First-principles data

LiYAlSi2 (Imm2) by DFT (PBE) -> average volume per atom 19 Å³ per atom
FeNiB2 (I-4m2) by SevenNet-0 (machine-learned potential) -> average volume per atom 8 Å³ per atom